Calculated properties

[LDA on r2SCAN geometries] silicon (space group P63/mmc), 1/3[-12-10](10-10) slip, between atomic planes 2.21 Å apart (remark: not checked against measurements): unstable stacking fault energy (relaxed only along the normal) = 1526 mJ/m²
[r2SCAN with semicore states] amorphous Ga-Zn-O with Ga:Zn = 5:1, O atom (bonded to 3 Ga at 1.81 to 2.02 Å), defect-free, quenched sample 1 (remark: such values missed their lab check; a learned potential made the glass): quadrupole coupling C_Q of ¹⁷O = 5.51 MHz
[r2SCAN+rVV10] bare Ru(0001), (benzene)(1,3-cyclohexadiene)ruthenium adsorbed on a full inhibitor layer of (dimethylamino)trimethylsilane (bound by SiMe3(NMe2) → SiC5H14N* + ½ H2; 1.9 per nm²), 1.57 nm² cell (remark: not checked against measurements): molecular adsorption energy (negative if bound) = -0.64 eV
[r2SCAN+rVV10//rev-vdW-DF2] AlHF2 adsorbed on the (110) facet of Al3Ta with Al as the terminating layer (remark: the same calculation in rev-vdW-DF2 missed its lab check on binding energies): harmonic free energy of adsorption at 10 Pa (200 °C) = -1.08 eV, harmonic free energy of adsorption at 10 Pa (300 °C) = -0.82 eV, harmonic free energy of adsorption at 10 Pa (400 °C) = -0.55 eV
[HSE06 ΔSCF on r2SCAN+rVV10 geometries] a-HfO2 (6.7 OH/nm²), C atom (bonded to H, C and N; 1.1 Å below the adsorbate-free surface's top heavy atom) of intact adsorbed imidazole, coverage 0.84 per nm² (remark: its lab check passed, but had no case like this; one small patch, and a learned potential made the glass): core-level C 1s binding energy (from the vacuum level of the adsorbate-free surface, calibrated to one measured line) = 290.23 eV
[scalar-relativistic r2SCAN] an isolated pair of neutral Na and In atoms, lowest electronic state found, head-on collision, by centre-of-mass energy (remark: not checked against measurements): distance of closest approach (at 1000 eV) = 0.508 Å, distance of closest approach (at 3000 eV) = 0.3381 Å
[r2SCAN-D4/SMD//B3LYP-D4] H2SO4-assisted Si(NH2)3-N(SiH3)2 + H2O reaction (aqueous Si–N cleavage, silicon nitride cluster model), 3 further explicit waters, etchant at 1 mol/L, its parts already together, associative path (remark: this method missed its lab check): Gibbs energy of the reactant complex relative to the separated reactants (25 °C) = -26.3 kJ/mol, Gibbs energy of the first transition state relative to the separated reactants (Si-O forms, 25 °C) = -13.8 kJ/mol, Gibbs energy of the first intermediate relative to the separated reactants (adduct, 25 °C) = -41.2 kJ/mol, Gibbs energy of the second intermediate relative to the separated reactants (adduct, 25 °C) = -94.0 kJ/mol, Gibbs energy of the third transition state relative to the separated reactants (H transfer, 25 °C) = -47.8 kJ/mol, Gibbs energy of the third intermediate relative to the separated reactants (adduct, 25 °C) = -45.2 kJ/mol
[r2SCAN on r2SCAN+rVV10 geometries] α-cristobalite SiO2(101) with 4.9 single silanols per nm², surface O atom (bonded to Si, and to Hf of the adsorbate; 0.3 Å below the adsorbate-free surface's top heavy atom) beside the adsorbed product of the step O-HfCl3* + H2S → O-HfCl2(SH)* + HCl (earlier: HfCl4 binds at O-H and loses Cl as HCl), coverage 0.61 per nm² (remark: the product may have lower forms): Bader charge of O (ground state) = -1.43 e, Bader charge of O (with the core hole, counting its charge) = -0.82 e
[r2SCAN+rVV10] clean (110) facet of W, MoCl5 adsorbed on a full inhibitor layer of dichlorodimethylsilane (bound by SiMe2Cl2 → SiC2H6* + 2 Cl*; 2.0 per nm²), less one molecule per cell,, 1.48 nm² cell (remark: not checked against measurements; the inhibitors move aside, over an unknown barrier): molecular adsorption energy (negative if bound) = -6.65 eV
[HSE06 ΔSCF on r2SCAN geometries] zinc-blende SiGe (space group F-43m), Sn on Ge's site next to a vacancy of Si, an ordered alloy, charge -2, atom: Sn with 3 Si at 2.74 Å and 3 Ge at 2.92 to 2.93 Å, part of the defect (remark: such values missed their lab check, which had only other elements; the reference defect: metastable, as the same atoms form a lower defect; one k-point can split like atoms by about 0.3 eV): core-level Sn 3d binding-energy shift (relative to Sn on Ge's site at charge 0) = -0.29 eV
[ωB97M(2) with measured sublimation enthalpies and rev-vdW-DF2's formation energy of the solid] reaction Ir(acac)3(g) + Al(C2H5)3(g) → IrAl(s) + 3 CH2CCHCCH(g) + 3 C2H4(g) + 6 H2O(g), acac: acetylacetonate (remark: the same calculation in ωB97M-V missed its lab check): reaction enthalpy at 298 K = 11.32 eV
[r2SCAN ΔSCF] amorphous InGaZnO4, Zn atom (with a share of the trapped electrons; neighbours O at 2.05, 2.16, 2.17 and 2.24 Å; nearest metal Ga at 2.58 Å; 1.93 Å from the defect) at an O vacancy (charge 0; the missing O was bonded to 2 Ga and 1 Zn; nearest metals Ga at 1.3 Å, Zn at 1.9 Å, Ga at 2.5 Å, Ga at 3.1 Å and Zn at 3.4 Å) (remark: not checked against measurements; a learned potential made the glass): core-level Zn 2p binding-energy shift (relative to its element's mean in the defect-free film) = -0.44 eV
[RPBE] L12 scandium trialuminide, Ta-for-Sc substitution (TaSc) (remark: not checked against measurements): isotropic principal value of the elastic dipole (positive if it expands the crystal) = -3.8 eV
[r2SCAN] Pbcn-phase Hf0.5Zr0.5O2 with Ce substituting 6.25% of the cations, clamped to the polar phase's (001) plane at -3% biaxial strain, in its own lowest orientation, one quasi-random Hf15Zr15Ce2O64 cell (remark: not checked against measurements): energy relative to the polar Pca21 film = -17.7 meV per formula unit
[transition-state theory on r2SCAN+rVV10] bare Mo(110), MoO2Cl2 adsorbed on a full inhibitor layer of benzenethiol (bound by PhSH → C6H5* + S* + ½ H2; 2.0 per nm²), 1.54 nm² cell (remark: not checked against measurements; with estimated vibrations): Arrhenius activation energy of molecular desorption (400 °C) = 2.07 eV, log10 of the prefactor of molecular desorption in s⁻¹ (400 °C) = 18.2, log10 of the rate constant of molecular desorption in s⁻¹ (250 °C) = -1.8, log10 of the rate constant of molecular desorption in s⁻¹ (400 °C) = 2.7, log10 of the rate constant of molecular desorption in s⁻¹ (550 °C) = 5.5
[r2SCAN+rVV10] one Sb atom on a free-standing 1H-WS2 sheet with an isolated W vacancy, where it lands (remark: this method missed its lab check): distance from the sheet's mid-plane = 2.67 Å